Simulation summary

MnLiF3 in P2_13, cubic was studied in r2SCAN meta-GGA (remark: not the ground state), where its net moment equals 1.00 μB per atom.